{"formula": "As in place of Ge or Si at the interface of Si0.5Ge0.5 on Si(110)", "case": "1.19×10¹⁴ per cm²", "xc": "r2SCAN meta-GGA", "remark": "the alloy is an ordered stand-in", "site energy w.r.t. the main interface site (substitutional, bulk-like Si) [eV]": -0.01, "energy change on moving the impurity from the main interface site to a lattice site in the fifth silicon atomic layer [eV]": 0.00, "energy change on moving the impurity from the main interface site to a substitutional site in the third atomic layer of Si [eV]": 0.01, "E_rel (substitutional, Si atomic layer 2, main interface site = 0) [eV]": 0.00, "ΔE vs. main interface site (Si site, atomic layer 1 of Si) [eV]": 0.02, "energy at the Ge site in bulk Si0.5Ge0.5 relative to the main interface site [eV]": 0.02}
{"formula": "Co substituting for Ni at the type-B NiSi2(111)/Si(111) interface", "case": "1.95×10¹⁴ per cm²", "xc": "HSE06 hybrid DFT", "remark": "an idealized interface; the same calculation in r2SCAN failed its lab check", "energy at the Ni site in the second atomic layer of NiSi2 relative to the main interface site [eV]": 0.00, "energy at the Ni site in bulk NiSi2 relative to the main interface site [eV]": -0.89}
{"formula": "substitutional Al on Ge or Si sites at the Si0.5Ge0.5/Si(110) interface", "case": "1.19×10¹⁴ per cm²", "xc": "HSE06 hybrid DFT", "remark": "the alloy is an ordered stand-in", "site energy w.r.t. the main interface site (substitutional, bulk-like Si) [eV]": 0.32, "energy at the Si site in the second atomic layer of Si0.5Ge0.5 relative to the main interface site [eV]": 0.00, "energy at the Ge site in the second atomic layer of Si0.5Ge0.5 relative to the main interface site [eV]": 0.03, "energy at the Si site in bulk Si0.5Ge0.5 relative to the main interface site [eV]": -0.04}
{"formula": "interfacial indium impurity on silicon lattice sites, WSi2(110) on Si(001)", "case": "1.12×10¹⁴ per cm²", "xc": "r2SCAN meta-GGA", "remark": "an idealized interface; this method failed its lab check", "energy at the Si site in bulk WSi2 relative to the main interface site [eV]": 2.21}
{"formula": "S in place of Ge or Si at the interface of CoSi2(001) on Si0.5Ge0.5(001)", "case": "1.62×10¹⁴ per cm²", "xc": "r2SCAN meta-GGA", "remark": "another sort of site lies lower; a nearly equal site gives another shift; the contact is strongly strained; a lone dopant may differ; an idealized interface; this method failed its lab check", "energy at the Si site in the second atomic layer of CoSi2 relative to the main interface site [eV]": 0.26, "energy at the Co site in bulk CoSi2 relative to the main interface site [eV]": 0.81, "energy at the Si site in bulk CoSi2 relative to the main interface site [eV]": 1.03}
{"formula": "beryllium occupying the germanium site at the interface of GaAs grown on (110)-oriented germanium", "case": "1.46×10¹⁴ per cm²", "xc": "r2SCAN meta-GGA", "site energy w.r.t. the main interface site (substitutional, bulk-like Ge) [eV]": 0.13, "energy on the substitutional site in the fourth atomic layer of Ge relative to the main interface site [eV]": 0.15, "E_rel (substitutional, Ge atomic layer 2, main interface site = 0) [eV]": 0.16, "ΔE vs. main interface site (Ge site, atomic layer 1 of Ge) [eV]": 0.00}
{"formula": "hydrogen interstitial at the NiSi2(001)/Si(001) interface", "case": "1.69×10¹⁴ per cm²", "xc": "r2SCAN meta-GGA", "remark": "another sort of site lies lower; an idealized interface; this method failed its lab check", "energy change on moving from the main interface site to an interstitial site in the bulk of silicon [eV]": 1.38, "relative energy of the interface interstitial (main interface site as zero) [eV]": 0.00, "ΔE (main interface site → interstitial site in bulk NiSi2) [eV]": 1.59, "energy at the Si site in bulk NiSi2 relative to the main interface site [eV]": 0.62}
{"formula": "substitutional C on the Si site at the C54-TiSi2(010)/Si(001) interface", "case": "1.35×10¹⁴ per cm²", "xc": "r2SCAN meta-GGA", "remark": "another sort of site lies lower; the contact is strongly strained; an idealized interface; this method failed its lab check", "site energy w.r.t. the main interface site (substitutional, bulk-like Si) [eV]": 1.01, "ΔE (substituting for Si in Si atomic layer 7, with respect to the main interfacial site) [eV]": 0.97, "energy change on moving the impurity from the main interface site to a substitutional site in the third atomic layer of Si [eV]": 0.57, "E_rel (substitutional, Si atomic layer 2, main interface site = 0) [eV]": 0.00, "ΔE vs. main interface site (Si site, atomic layer 1 of Si) [eV]": 0.70, "relative energy of the interface interstitial (main interface site as zero) [eV]": -0.33}
{"formula": "Si→In substitution at the CoSi(001)/Si(001) junction interface", "case": "1.35×10¹⁴ per cm²", "xc": "r2SCAN meta-GGA", "remark": "the contact is strongly strained; an idealized interface; this method failed its lab check", "site energy w.r.t. the main interface site (substitutional, bulk-like Si) [eV]": 1.57, "energy for Si-site substitution in the sixth atomic plane of Si with respect to the main interfacial site [eV]": 1.43, "energy change on moving the impurity from the main interface site to a substitutional site in the third atomic layer of Si [eV]": 0.99, "E_rel (substitutional, Si atomic layer 2, main interface site = 0) [eV]": 0.00, "ΔE vs. main interface site (Si site, atomic layer 1 of Si) [eV]": 0.36, "energy at the Si site in bulk CoSi relative to the main interface site [eV]": 3.13}
{"formula": "H_i at the Pt(001)/GaAs(001) interface", "case": "1.56×10¹⁴ per cm²", "xc": "HSE06 hybrid DFT", "remark": "an idealized interface; the same calculation in r2SCAN failed its lab check on Si and Ge", "ΔE (main interface site → interstitial site in bulk GaAs) [eV]": 2.05, "relative energy of the interface interstitial (main interface site as zero) [eV]": 0.00, "energy change on moving from the main interface site to an interstitial site in the bulk of platinum [eV]": 0.56}
{"formula": "Si→Sn substitution at the PtSi(001)/Si(001) junction interface", "case": "0.84×10¹⁴ per cm²", "xc": "r2SCAN meta-GGA", "remark": "an idealized interface; this method failed its lab check", "energy at the Si site in bulk PtSi relative to the main interface site [eV]": 1.04}
{"formula": "substitutional Ga on Ge or Si sites at the Si0.5Ge0.5/Ge(001) interface", "case": "1.55×10¹⁴ per cm²", "xc": "r2SCAN meta-GGA", "remark": "the alloy is an ordered stand-in", "energy at the Si site in bulk Si0.5Ge0.5 relative to the main interface site [eV]": 0.19, "energy at the Ge site in bulk Si0.5Ge0.5 relative to the main interface site [eV]": 0.19}
{"formula": "interfacial antimony impurity on germanium lattice sites, PtGe2(100) on Ge(001)", "case": "1.55×10¹⁴ per cm²", "xc": "HSE06 hybrid DFT", "remark": "the contact is strongly strained; a lone dopant may differ; an idealized interface; the same calculation in r2SCAN failed its lab check", "site energy w.r.t. the main interface site (substitutional, bulk-like Ge) [eV]": 1.37, "energy change on moving the impurity from the main interface site to a substitutional site in the third atomic layer of Ge [eV]": 0.57, "ΔE vs. main interface site (Ge site, atomic layer 1 of Ge) [eV]": 0.00, "energy at the Ge site in bulk PtGe2 relative to the main interface site [eV]": 0.72}
{"formula": "interstitial hydrogen atom at the interface of Al0.25Ga0.75N grown on (0001)-oriented GaN", "case": "2.85×10¹⁴ per cm²", "xc": "r2SCAN meta-GGA", "ΔE (main interface site → interstitial site in bulk GaN) [eV]": 0.00, "relative energy of the interface interstitial (main interface site as zero) [eV]": 0.00, "ΔE (main interface site → interstitial site in bulk Al0.25Ga0.75N) [eV]": -0.02}
{"formula": "Al(001) contact on Si(001) with interfacial Si replaced by C", "case": "1.69×10¹⁴ per cm²", "xc": "r2SCAN meta-GGA", "remark": "the contact is strongly strained; an idealized interface; this method failed its lab check", "site energy w.r.t. the main interface site (substitutional, bulk-like Si) [eV]": 1.16, "energy for Si-site substitution in the sixth atomic plane of Si with respect to the main interfacial site [eV]": 1.13, "energy change on moving the impurity from the main interface site to a substitutional site in the third atomic layer of Si [eV]": 1.01, "E_rel (substitutional, Si atomic layer 2, main interface site = 0) [eV]": 0.87, "ΔE vs. main interface site (Si site, atomic layer 1 of Si) [eV]": 0.00, "energy change on moving from the main interface site to an interstitial site in the bulk of aluminum [eV]": 0.96}
{"formula": "interfacial sulfur impurity on silicon lattice sites, NiSi(010) on Si(001)", "case": "1.69×10¹⁴ per cm²", "xc": "HSE06 hybrid DFT", "remark": "a nearly equal site gives another shift; this method puts another site lower; an idealized interface; the same calculation in r2SCAN failed its lab check", "site energy w.r.t. the main interface site (substitutional, bulk-like Si) [eV]": 1.54, "energy change on moving the impurity from the main interface site to a substitutional site in the third atomic layer of Si [eV]": 0.61, "E_rel (substitutional, Si atomic layer 2, main interface site = 0) [eV]": 0.00, "energy on the Si site in the first atomic layer of NiSi relative to the main interface site [eV]": -0.10, "energy at the Si site in bulk NiSi relative to the main interface site [eV]": 1.15}